Calculated properties

Calculations on an O atom (bonded to 2 In and 1 Ga; 3.40 Å from the defect) at an O vacancy (charge +2; the missing O was bonded to 2 In and 1 Ga; nearest metals In at 2.2 Å, Ga at 2.3 Å, In at 2.4 Å, In at 3.3 Å and Ga at 3.6 Å) in low-density a-InGaZnO4 model with ρ = 5.53 g·cm⁻³ with r2SCAN (remark: such values missed their lab check; a learned potential made the glass) yield a ¹⁷O quadrupole coupling constant (C_Q) of 4.48 MHz and an EFG asymmetry parameter η of 0.16.